Crystal & Space group & Theory & Result \\
\hline
MgNiO₂ & R3̄m & HSE06 & high-frequency dielectric constant ε∞ 3.77; optical refractive index 1.94; double refraction 0.029; below-gap reflectance 0.103; electronic polarizability volume 4.23 Å³ per formula unit \\
K3V(O2)4 & I-42m & r2SCAN & high-frequency dielectric constant ε∞ 2.80; ionic dielectric constant 6.59; optical refractive index 1.67; double refraction 0.033; below-gap reflectance 0.064; electronic polarizability volume 15.3 Å³ per formula unit \\
MgBeS₂ & Cm & r2SCAN & high-frequency dielectric constant ε∞ 4.35; ionic dielectric constant 2.93; optical refractive index 2.09; double refraction 0.011; below-gap reflectance 0.124; electronic polarizability volume 9.18 Å³ per formula unit \\
Ca₂GeB₂O₇ & P4̄2₁m & r2SCAN & high-frequency dielectric constant ε∞ 3.12; ionic dielectric constant 6.62; optical refractive index 1.77; double refraction 0.031; below-gap reflectance 0.077; electronic polarizability volume 12.5 Å³ per formula unit \\